Calculated properties

| Crystal | Space group | Method | Density of states N(E) averaged over approximately EF ± 0.4 eV [states/eV per atom] | Highest Γ-point phonon frequency of the simulation cell [1/cm] |
|---|---|---|---|---|
| Ga2SbTe4 | I4/m | PBEsol | 0.510 | 217.8 |
| Al3CHf6N2 | #12 | HSE06 | 0.243 | 653.4 |